Calculated properties

When AgInBi (space group R3m, #160) is calculated with rMGGAC, the electronic density of states near the Fermi level (within about 0.2 eV) is 0.362 states/eV per atom.
We ran MS-B86bl on TaCoNi2 (space group Amm2, #38) and found that its electronic density of states near the Fermi level (within about 0.2 eV) is 0.390 states/eV per atom.